Calculated properties

MgBiO3 [R-3] by MACE-MPA-0 (machine-learned potential) (remark: without LO-TO splitting) -> highest zone-center phonon frequency 551 cm-1
LiTaCoAl [F-43m], (110) surface, 12.5 Å film by PET-OMat-S (machine-learned potential) -> surface energy 1.96 J/m2
Li4CdP2 [R-3m, #166], neutral Li-on-Cd antisite defect, 28-atom cell by PBEsol -> mean outward shift of the defect site's first shell of neighbours -0.034 Å, largest shift of a host atom 0.095 Å
BaCa2Mg [P4mm, #99], (110) surface, 11.6 Å film by r2SCAN -> mean distance to the nearest neighbour 3.520 Å, distance between the film's outermost nuclei 9.364 Å, shortest distance between two atoms 3.262 Å